Simulation summary

Crystal & Space group & Functional & Result \\
\hline
tetragonal CsK2AsO4 & I-42m & SevenNet-l3i5 (machine-learned potential) & elastic constant C44 13.09 GPa; Poisson's ratio (Hill average) 0.349; longitudinal speed of sound in a polycrystal 3.603 km/s; transverse speed of sound in a polycrystal 1.736 km/s; elastic Debye temperature 209.8 K \\
CsInBr3 & R-3 & MACE-MPA-0 (machine-learned potential) & elastic constant C44 7.44 GPa; Poisson's ratio (Hill average) 0.335; longitudinal speed of sound in a polycrystal 2.249 km/s; transverse speed of sound in a polycrystal 1.120 km/s; elastic Debye temperature 109.2 K \\
tetragonal Y3Pd2 & P4/mbm & SevenNet-l3i5 (machine-learned potential) & elastic constant C44 14.66 GPa; Poisson's ratio (Hill average) 0.445; longitudinal speed of sound in a polycrystal 3.537 km/s; transverse speed of sound in a polycrystal 1.112 km/s; elastic Debye temperature 130.1 K \\
tetragonal Ba2LiAg3InGe3 & P-4m2 & PET-OMat-S (machine-learned potential) & elastic constant C44 24.16 GPa; highest zone-centre vibration of the computed cell 300.0 cm⁻¹; energy of mixing from Ba2LiAg3In4 and Ba2LiAg3Ge4 in the P-4m2 structure -9.175 meV/atom; Poisson's ratio (Hill average) 0.325; longitudinal speed of sound in a polycrystal 3.358 km/s; transverse speed of sound in a polycrystal 1.710 km/s \\
AgZnPO4 & I-4 & SevenNet-l3i5 (machine-learned potential) & elastic constant C44 20.77 GPa; Poisson's ratio (Hill average) 0.387; longitudinal speed of sound in a polycrystal 4.686 km/s; transverse speed of sound in a polycrystal 2.012 km/s; elastic Debye temperature 275.3 K \\
TaMo6 & I4/mmm & EAM (force field) & elastic constant C44 109.4 GPa; Poisson's ratio (Hill average) 0.304; longitudinal speed of sound in a polycrystal 5.976 km/s; transverse speed of sound in a polycrystal 3.171 km/s; elastic Debye temperature 419.5 K \\
NaAg2TlSe2 & P-3m1 & SevenNet-0 (machine-learned potential) & elastic constant C44 6.94 GPa; Poisson's ratio (Hill average) 0.395; longitudinal speed of sound in a polycrystal 2.386 km/s; transverse speed of sound in a polycrystal 0.994 km/s; elastic Debye temperature 113.5 K \\
trigonal Ni3PdPt4Bi8 & P-3m1 & PET-OMat-S (machine-learned potential) & elastic constant C44 31.41 GPa; highest zone-centre vibration of the computed cell 201.4 cm⁻¹; energy of mixing from NiPtBi2 and PdPtBi2 in the P-3m1 structure 7.447 meV/atom; Poisson's ratio (Hill average) 0.364; longitudinal speed of sound in a polycrystal 3.192 km/s; transverse speed of sound in a polycrystal 1.477 km/s \\